BEEF-vdW + harmonic transition-state theory on rescaled rev-vdW-DF2 geometries and vibrations run on inward diffusion of N at the Si/Ti-terminated Ti5Si3(0001) surface, 2.1 N atoms/nm², from its most stable site on the surface to that up to 2.15 Å deep (remark: not checked against measurements) finished: decadic logarithm of the 200 °C rate coefficient in s⁻¹ = 6.8, decadic logarithm of the 300 °C rate coefficient in s⁻¹ = 7.9, decadic logarithm of the 400 °C rate coefficient in s⁻¹ = 8.6
BEEF-vdW + harmonic transition-state theory on rescaled rev-vdW-DF2 geometries and vibrations run on outward hopping of B atoms at the stepped (211) facet of Ir, 1.4 B/nm², most stable site at 2.15–4.3 Å depth → most stable site at depth ≤ 2.15 Å (remark: not checked against measurements) finished: decadic logarithm of the 200 °C rate coefficient in s⁻¹ = -5.1, decadic logarithm of the 300 °C rate coefficient in s⁻¹ = -1.9, decadic logarithm of the 400 °C rate coefficient in s⁻¹ = 0.4
BEEF-vdW + harmonic transition-state theory on rescaled rev-vdW-DF2 geometries and vibrations run on inward carbon diffusion at ScSi(010) (Sc-terminated), axes c < a < b, 1.7 C atoms/nm², from its most stable site up to 2.15 Å deep to that 2.15 to 4.3 Å deep (remark: not checked against measurements; a host atom moved far off its site) finished: decadic logarithm of the 200 °C rate coefficient in s⁻¹ = -4.7, decadic logarithm of the 300 °C rate coefficient in s⁻¹ = -1.7, decadic logarithm of the 400 °C rate coefficient in s⁻¹ = 0.4
transition-state theory on r2SCAN+rVV10 run on amorphous Hf2Si2O5N2 network, reaction Si-O + HBr → Si-Br + H-O of one molecule with one Si-O bond, attack at the Si of one SiO3N1 unit, 1.61 Å bond picked for low saddle-point energy, leaving O shared by 2 Si with a bridging angle of 176° (remark: not checked against measurements; a learned potential made the glass; other bonds change too; the search is unsure in glasses with a metal; includes the molecule's move from another atom, where it may react more easily; the attacked bond doesn't fully break; no tunnelling or back reaction) finished: common logarithm of the rate constant in s⁻¹ at T = 400 °C, given a molecule neighboring the bond = 8.3, common logarithm of the rate constant in s⁻¹ at T = 900 °C, given a molecule neighboring the bond = 10.2
transition-state theory on r2SCAN+rVV10 run on amorphous Si2N2O, reaction Si-N + H2S → Si-SH + H-N of one molecule with one Si-N bond, at one 1.69 Å bond picked as typical, with the attacked Si bonded to 3 N and 1 O, and the leaving N to 3 Si at angles of 121° and 139° to the bond (remark: not checked against measurements; a learned potential made the glass; other bonds change too; may be several orders of magnitude too high; the attacked bond doesn't fully break; no tunnelling or back reaction) finished: common logarithm of the rate constant in s⁻¹ at T = 25 °C, given a molecule neighboring the bond = 5.0, log10 of the reaction rate per bond in s⁻¹ at 25 °C, in equilibrium with the gas at 1 bar = -53.8
transition-state theory on r2SCAN+rVV10 run on amorphous MgAl2O4 network, reaction Al-O + HF → Al-F + H-O of one molecule with one Al-O bond, for one 1.84 Å Al–O bond chosen for a low-energy transition state, attacked Al bonded to 5 O, leaving O bonded to 2 Al and 1 Mg at 94° and 141° to that bond (remark: not checked against measurements; a learned potential made the glass; the search is unsure in glasses with a metal; the attacked bond doesn't fully break; no tunnelling or back reaction) finished: common logarithm of the rate constant in s⁻¹ at T = 400 °C, given a molecule neighboring the bond = 11.2, log10 of the reaction rate per bond in s⁻¹ at 400 °C, in equilibrium with the gas at 1 bar = 8.0, common logarithm of the rate constant in s⁻¹ at T = 900 °C, given a molecule neighboring the bond = 12.1, log10 of the reaction rate per bond in s⁻¹ at 900 °C, in equilibrium with the gas at 1 bar = 7.3
transition-state theory on r2SCAN+rVV10 run on amorphous GeSe2, reaction Ge-Se + HF → Ge-F + H-Se of one molecule with one Ge-Se bond, at one 2.38 Å bond picked as typical, with the attacked Ge bonded to 4 Se, and the leaving Se to 2 Ge at an angle of 80° to the bond (remark: not checked against measurements; a learned potential made the glass; may be several orders of magnitude too high; no tunnelling or back reaction) finished: common logarithm of the rate constant in s⁻¹ at T = 25 °C, given a molecule neighboring the bond = -7.9, log10 of the reaction rate per bond in s⁻¹ at 25 °C, in equilibrium with the gas at 1 bar = -8.5
BEEF-vdW + harmonic transition-state theory on rescaled rev-vdW-DF2 geometries and vibrations run on O out-diffusion at the W(100) surface, O coverage 1.2 nm⁻², lowest-energy subsurface site (depth ≤ 2.15 Å) → lowest-energy adsorption site (remark: the same calculation in rev-vdW-DF2 missed its lab check) finished: decadic logarithm of the 200 °C rate coefficient in s⁻¹ = 5.8, decadic logarithm of the 300 °C rate coefficient in s⁻¹ = 6.9, decadic logarithm of the 400 °C rate coefficient in s⁻¹ = 7.7
transition-state theory on r2SCAN+rVV10 run on amorphous La2Si2O7, reaction Si-O + H2S → Si-SH + H-O of one molecule with one Si-O bond, at one 1.61 Å bond picked for a low transition state, with the attacked Si bonded to 4 O, and the leaving O to 1 Si and 2 La at angles of 99° and 109° to the bond (remark: not checked against measurements; a learned potential made the glass; other bonds change too; may be several orders of magnitude too high; the search is unsure in glasses with a metal; includes the molecule's move from another atom, where it may react more easily; the attacked bond doesn't fully break; no tunnelling or back reaction) finished: common logarithm of the rate constant in s⁻¹ at T = 25 °C, given a molecule neighboring the bond = 5.9
transition-state theory on r2SCAN+rVV10 run on B- and P-doped silica glass with B:P:Si = 3:2:14 (simulated as Si28B6P4O75), reaction B-O + H2S → B-SH + H-O of one molecule with one B-O bond, attack at B 3-fold coordinated by O, leaving O linked to 1 B and 1 Si with a 149° bond angle, one 1.36 Å bond chosen for low product energy (remark: not checked against measurements; the glass is a bond-switching model; may be several orders of magnitude too high; no tunnelling or back reaction) finished: common logarithm of the rate constant in s⁻¹ at T = 25 °C, given a molecule neighboring the bond = -16.6, log10 of the reaction rate per bond in s⁻¹ at 25 °C, in equilibrium with the gas at 1 bar = -19.6
transition-state theory on r2SCAN+rVV10 run on amorphous CaMgSi2O6 network, reaction Ca-O + H2 → Ca-H + H-O of one molecule with one Ca-O bond, at one 2.45 Å bond picked for a low product, with the attacked Ca bonded to 5 O, and the leaving O to 1 Si, 1 Mg and 1 Ca at angles of 98° and 137° to the bond (remark: not checked against measurements; a learned potential made the glass; other bonds change too; may be several orders of magnitude too high; the search is unsure in glasses with a metal; includes the molecule's move from another atom, where it may react more easily; no tunnelling or back reaction) finished: common logarithm of the rate constant in s⁻¹ at T = 25 °C, given a molecule neighboring the bond = -4.3
RPBE + harmonic transition-state theory on rescaled rev-vdW-DF2 geometries and vibrations run on outdiffusion of atomic hydrogen at the aluminum/ruthenium-terminated RuAl(110) surface, 1.3 × 10¹⁴ H atoms/cm², from the preferred site 2.15–4.3 Å deep to the preferred subsurface site in the top 2.15 Å, tunneling not included (remark: not checked against measurements) finished: decadic logarithm of the 200 °C rate coefficient in s⁻¹ = 11.3, decadic logarithm of the 300 °C rate coefficient in s⁻¹ = 11.6, decadic logarithm of the 400 °C rate coefficient in s⁻¹ = 11.9
RPBE + harmonic transition-state theory on rescaled rev-vdW-DF2 geometries and vibrations run on inward diffusion of B at the TiN(100) surface, B coverage 1.4 × 10¹⁴ cm⁻², on-surface → subsurface (to 2.15 Å depth), lowest-energy site for each (remark: not checked against measurements; magnetic, but relaxed without spin; the highest saddle may be that of a move along the surface; the saddle leads to a state with a displaced host atom) finished: decadic logarithm of the 200 °C rate coefficient in s⁻¹ = -13.0, decadic logarithm of the 300 °C rate coefficient in s⁻¹ = -8.6, decadic logarithm of the 400 °C rate coefficient in s⁻¹ = -5.5
transition-state theory on r2SCAN+rVV10 run on organosilicate glass (SiCOH) with one methyl group to three Si (modelled as Si30C10O55H30), reaction Si-CH3 + H2S → Si-SH + CH4 of one molecule with one Si-CH3 bond, at one 1.84 Å bond picked for a low transition state, with the attacked Si bonded to 3 O and 1 C, and the leaving C to 3 H and 1 Si at angles of 111°, 111° and 111° to the bond (remark: not checked against measurements; the glass is a bond-switching model; may be several orders of magnitude too high; no tunnelling or back reaction) finished: common logarithm of the rate constant in s⁻¹ at T = 25 °C, given a molecule neighboring the bond = -29.1, log10 of the reaction rate per bond in s⁻¹ at 25 °C, in equilibrium with the gas at 1 bar = -30.1
transition-state theory on r2SCAN+rVV10 run on Si32C16O48H32 model of organosilicate glass (SiCOH) in which one bridge in four is CH2, reaction Si-C + CH3OH → Si-OCH3 + H-C of one molecule with one Si-C bond, site selected as typical, Si–C distance 1.85 Å, first shell of 2 O and 2 C for the attacked Si, 2 H and 2 Si for the leaving C, Si–C–neighbor angles 109°, 109°, 110° (remark: not checked against measurements; the glass is a bond-switching model; may be several orders of magnitude too high; no tunnelling or back reaction) finished: common logarithm of the rate constant in s⁻¹ at T = 25 °C, given a molecule neighboring the bond = -19.3, log10 of the reaction rate per bond in s⁻¹ at 25 °C, in equilibrium with the gas at 1 bar = -26.4
transition-state theory on r2SCAN+rVV10 run on a-SiOCN (11 at.% H, Si40O40N18C10H14 supercell), reaction Si-O + H2S → Si-SH + H-O of one molecule with one Si-O bond, one typical site, d(Si–O) = 1.61 Å, ∠Si–O–Si = 152°, attacked Si coordination 2 O + 1 N + 1 C, leaving O coordination 2 Si (remark: not checked against measurements; the glass is a bond-switching model; may be several orders of magnitude too high; the attacked bond doesn't fully break; no tunnelling or back reaction) finished: common logarithm of the rate constant in s⁻¹ at T = 25 °C, given a molecule neighboring the bond = -20.6, log10 of the reaction rate per bond in s⁻¹ at 25 °C, in equilibrium with the gas at 1 bar = -37.6
transition-state theory on r2SCAN+rVV10 run on hydrogenated amorphous silicon (a-Si:H) containing 10% hydrogen (H12Si108 supercell), reaction Si-H + CH3OH → Si-OCH3 + H2 of one molecule with one Si-H bond, attack on Si at one representative 1.5 Å bond, its nearest-neighbour distances being 1.50 Å to H and 2.33, 2.35 and 2.48 Å to Si, with the outgoing H attached to 1 Si (remark: not checked against measurements; a learned potential made the glass; other bonds change too; may be several orders of magnitude too high; the highest of 2 saddles; no tunnelling or back reaction) finished: common logarithm of the rate constant in s⁻¹ at T = 25 °C, given a molecule neighboring the bond = -27.2
RPBE + harmonic transition-state theory on rescaled rev-vdW-DF2 geometries and vibrations run on outward diffusion of B at the ferromagnetic Ni(111) surface, 2.1 B atoms/nm², from its most stable site up to 2.15 Å deep to that on the surface (remark: not checked against measurements) finished: decadic logarithm of the 200 °C rate coefficient in s⁻¹ = -1.9, decadic logarithm of the 300 °C rate coefficient in s⁻¹ = 0.8, decadic logarithm of the 400 °C rate coefficient in s⁻¹ = 2.6
transition-state theory on r2SCAN+rVV10 run on amorphous As2Se3, reaction Se-Se + HF → Se-F + H-Se of one molecule with one Se-Se bond, at one 2.37 Å bond picked as typical, with the attacked Se bonded to 1 Se and 1 As, and the leaving Se to 1 Se and 1 As at an angle of 90° to the bond (remark: not checked against measurements; a learned potential made the glass; other bonds change too; may be several orders of magnitude too high; no tunnelling or back reaction) finished: common logarithm of the rate constant in s⁻¹ at T = 25 °C, given a molecule neighboring the bond = -19.4, log10 of the reaction rate per bond in s⁻¹ at 25 °C, in equilibrium with the gas at 1 bar = -21.0
transition-state theory on r2SCAN+rVV10 run on amorphous Y2O3 network, reaction Y-O + H2 → Y-H + H-O of one molecule with one Y-O bond, at a 2.28 Å bond chosen for low product energy, attacked Y: 6 O, leaving O: 4 Y at 89°, 100° and 134° to the bond (remark: not checked against measurements; a learned potential made the glass; other bonds change too; the search is unsure in glasses with a metal; the attacked bond doesn't fully break; no tunnelling or back reaction) finished: common logarithm of the rate constant in s⁻¹ at T = 400 °C, given a molecule neighboring the bond = 10.6, log10 of the reaction rate per bond in s⁻¹ at 400 °C, in equilibrium with the gas at 1 bar = 2.0, common logarithm of the rate constant in s⁻¹ at T = 900 °C, given a molecule neighboring the bond = 11.4, log10 of the reaction rate per bond in s⁻¹ at 900 °C, in equilibrium with the gas at 1 bar = 3.9
r2SCAN+rVV10 + harmonic transition-state theory on rescaled rev-vdW-DF2 geometries and vibrations run on diffusion of F toward the bulk at the Co/Si-terminated CoSi2(110) surface, most weakly bound F adatom at a coverage of 9.9 atoms/nm² (8 per cell), the rest remaining adsorbed, from its most stable surface site to its most stable subsurface site within 2.15 Å of the surface (remark: not checked against measurements; the shallow and deep sites lie at nearly one depth; the layer reconstructs the surface, and other reconstructions may be lower; metastable, as a structure with a displaced host atom lies lower; the saddle leads to a state with another adatom moved) finished: decadic logarithm of the 200 °C rate coefficient in s⁻¹ = -24.9, decadic logarithm of the 300 °C rate coefficient in s⁻¹ = -18.4, decadic logarithm of the 400 °C rate coefficient in s⁻¹ = -13.9
RPBE + harmonic transition-state theory on rescaled rev-vdW-DF2 geometries and vibrations run on inward diffusion of O at the Mo/Si-terminated tetragonal MoSi2(110) surface, O areal density 1.9 nm⁻², from the energetically preferred site in the top 2.15 Å to that 2.15–4.3 Å below the surface (remark: not checked against measurements; a host atom moved far off its site) finished: decadic logarithm of the 200 °C rate coefficient in s⁻¹ = -13.0, decadic logarithm of the 300 °C rate coefficient in s⁻¹ = -8.5, decadic logarithm of the 400 °C rate coefficient in s⁻¹ = -5.4
rev-vdW-DF2 + harmonic transition-state theory run on inward H diffusion at Rh(100), weakest-bound adatom at 10.4 H/nm² coverage (6 per cell), other adatoms staying on the surface, most stable site within 2.15 Å of the surface → most stable site at 2.15–4.3 Å depth, tunneling neglected (remark: not checked against measurements; the saddle leads to a state with another adatom moved) finished: decadic logarithm of the 200 °C rate coefficient in s⁻¹ = 8.1, decadic logarithm of the 300 °C rate coefficient in s⁻¹ = 8.9, decadic logarithm of the 400 °C rate coefficient in s⁻¹ = 9.5
RPBE + harmonic transition-state theory on rescaled rev-vdW-DF2 geometries and vibrations run on inward diffusion of F at the Si-terminated IrSi(011) surface, axes b < a < c, 1.3 F atoms/nm², from its most stable site on the surface to that up to 2.15 Å deep (remark: not checked against measurements; the saddle leads to a state with a displaced host atom) finished: decadic logarithm of the 200 °C rate coefficient in s⁻¹ = -49.3, decadic logarithm of the 300 °C rate coefficient in s⁻¹ = -38.6, decadic logarithm of the 400 °C rate coefficient in s⁻¹ = -31.0